Computed values

Q: What does r2SCAN ΔSCF on r2SCAN+rVV10 geometries give for an N atom (in C4H12N2Zr; bonded to 2 C and Zr; one of 2 alike) of the adsorbed product of the step O-H* + O-Zr(NMe2)3* → (O)2Zr(NMe2)2* + HNMe2 (earlier: Zr(NMe2)4 binds at O-H and loses NMe2 as HNMe2) on hydroxylated hexagonal La2O3(0001), with 10.0 OH per nm² (coverage 0.83 per nm²) (remark: not checked against measurements; one of several forms of this termination; the surface is metastable, as it has a lower form; the product may have lower forms)?
A: The initial-state ΔBE of N 1s (reference: N bonded to 2 C and Zr in Zr(NMe2)4 vapor) is -1.27 eV.

Task: estimate the r2SCAN ΔSCF on r2SCAN+rVV10 geometries result for an N atom (bonded to 2 C and Zr) of intact adsorbed Zr(NMe2)4 on bare C54-TiSi2(001) (coverage 0.64 per nm²) (remark: not checked against measurements; the thin slab distorts; the surface is metastable, as it has a lower form; a bond of the surface opens).
Answer: initial-state part of the N 1s shift (relative to N bonded to 2 C and Zr in gaseous Zr(NMe2)4, after adding the adsorbate-free surface's work function) 0.91 eV

Task: estimate the PBEsol ΔSCF on HSE06 geometries result for an N atom (bonded to 3 Si at 1.66 to 1.76 Å; 5.3 Å from the defect's centre; 5.4 Å into the amorphous Si3N4 from the interface at the metal face (0001) of Al0.25Ga0.75N) at an N vacancy (charge 0; spin moment 1 μB; 3.7 Å into the amorphous Si3N4 from the interface at the N face (000-1) of Al0.25Ga0.75N) in a stack of Si3N4 on the polar faces of Al0.25Ga0.75N (remark: atoms' shifts narrowly missed their lab check; one small model of the interface; the carrier is trapped on other atoms nearby).
Answer: initial-state contribution to the N 1s core-level shift relative to the same atom without the defect 0.10 eV and N 1s chemical shift due to final-state effects, relative to the same atom in the defect-free system -0.01 eV

Q: What does PBEsol ΔSCF on HSE06 geometries give for an N atom (bonded to 1 Al at 1.89 Å and 3 Ga at 1.95 to 1.96 Å; 3.3 Å from the defect's centre; 4.1 Å into the Al0.25Ga0.75N from the interface at the N face (000-1) of GaN) at an N vacancy (charge 0; spin moment 1 μB; 4.1 Å into the Al0.25Ga0.75N from the interface at the N face (000-1) of GaN) in a stack of pseudomorphic Al0.25Ga0.75N on GaN(0001) (remark: atoms' shifts narrowly missed their lab check; one small model of the interface; the alloy is an ordered stand-in; includes this model's interface dipole)?
A: The N 1s binding energy shift due to initial-state effects, relative to the line averaged over the GaN interior before the defect is introduced is -0.20 eV and the core-hole relaxation part of the N 1s chemical shift with respect to the mean line inside the defect-free GaN is -0.04 eV.

Task: estimate the PBEsol ΔSCF on HSE06 geometries result for an N atom (bonded to 3 Si at 1.70 to 1.92 Å; 2.7 Å from the defect's centre; 1.0 Å into the amorphous Si3N4 from the interface) at an O vacancy (charge -1; spin moment 1 μB; 0.4 Å into the amorphous SiO2 from the interface) in a stack of SiO₂-on-Si₃N₄ structure (remark: atoms' shifts narrowly missed their lab check; one small model of the interface; the carrier is trapped on other atoms nearby).
Answer: initial-state term of the N 1s XPS chemical shift, measured from the mean peak position within the amorphous Si₃N₄ layer of the model without the defect -0.78 eV and core-hole screening part of the nitrogen 1s XPS peak shift from the mean position inside the defect-free amorphous Si₃N₄ layer -0.05 eV

Q: What does r2SCAN ΔSCF on r2SCAN+rVV10 geometries give for an N atom (in C8H24N4Ta; bonded to 2 C and Ta; N-C 1.44 Å, N-Ta 2.06 Å) of reacted Ta(NMe2)5 (split into C8H24N4Ta (on Rh) and C2H6N (on Rh)) on bare Rh(111) (coverage 1.01 per nm²) (remark: not checked against measurements; other products may be lower)?
A: The initial-state part of the N 1s shift (relative to N bonded to 2 C and Ta in gaseous Ta(NMe2)5, a mean over 5 such atoms, after adding the adsorbate-free surface's work function) is 1.78 eV.